Computed values

With GGA-PBEsol, we obtain for Pt$_2$GeSi (space group Pmn2$_1$) (-1.5% [010] uniaxial strain) a maximum first-shell Ge–neighbour separation r$_{max}$ of 2.937 Å and a mean lateral strain ε$_{lat}$ of 0.546 %.